| Formula | Space group | System | Method | Remark | Result |
|---|---|---|---|---|---|
| Ba5S4Te | Immm | - | MACE-MPA-0 (machine-learned potential) | - | mean atomic volume 36 Å3/atom |
| LiNbO3-type ZnSnO3 | R3c | Ca substituting for Sn, 1 in 8 | DFT-LDA | - | total spin magnetic moment of the cell 1.999 Bohr magnetons; largest atomic spin magnetic moment 0.163 Bohr magnetons |
| (11-20) AgCo2Ir surface | R-3m | 4.0 Å slab | r2SCAN meta-GGA | - | density of states within about 0.2 eV of the Fermi energy 0.699 states/eV per atom; spin polarization around the Fermi energy -36.71 %; largest atomic spin magnetic moment 2.129 Bohr magnetons |
| ZrPdCoSi2 | F222 | - | RPA@r2SCAN | - | Co2ZrSi2–Pd2ZrSi2 mixing energy (I4/mmm endmembers as reference) 51.55 meV per atom |
| BiBa2KO5 | Immm | - | MACE-MPA-0 (machine-learned potential) | - | mean atomic volume 20 Å3/atom |
| AlPt4Sr2Si3 | P-4m2 | neutral platinum vacancy (site 3 of 3), calculated in a cell of 30 atoms | r2SCAN meta-GGA | - | density of states within about 0.4 eV of the Fermi energy 0.419 states/eV per atom |
| Mn2TiGe | Fm-3m | - | DFT (PBEsol) | - | density of states within about 0.4 eV of the Fermi energy 0.774 states/eV per atom; spin polarization around the Fermi energy -72.11 %; largest atomic spin magnetic moment 1.157 Bohr magnetons |
| WTi2ZrC4 | C2/m | - | PET-OMat-S (machine-learned potential) | - | K0 260 GPa |
| orthorhombic CoLa2O4 | - | sulfur dopant on an oxygen site (6-fold site), 1 in every 16 substituted | r2SCAN meta-GGA | doubtful | density of states within about 0.4 eV of the Fermi energy 0.133 states/eV per atom; spin polarization around the Fermi energy -49.62 %; total spin magnetic moment of the cell 9.193 Bohr magnetons |
| fluorite-type PtAl2 | Fm-3m | - | BEEF-vdW | - | density of states within about 0.4 eV of the Fermi energy 0.398 states/eV per atom |
| LaCs3I6 | P4_2/m | selenium dopant on an iodine site (5-fold site), 1 in every 24 substituted | DFT (PBEsol) | - | total spin magnetic moment of the cell 1 Bohr magnetons; largest atomic spin magnetic moment 0.532 Bohr magnetons |
| (1 1 0) GaIrRuCr surface | F-43m | 4.2 Å slab | DFT (PBEsol) | not the ground state | largest atomic spin magnetic moment 0.000 Bohr magnetons; spin polarization around the Fermi energy 6.81 % |